Calculated properties

r²SCAN run on RbIO3 in R3m (remark: without LO-TO splitting) finished: highest optical phonon frequency at Γ = 755 1/cm
HSE run on TaRhPt in P6_3/mmc (remark: without LO-TO splitting) finished: highest optical phonon frequency at Γ = 195 1/cm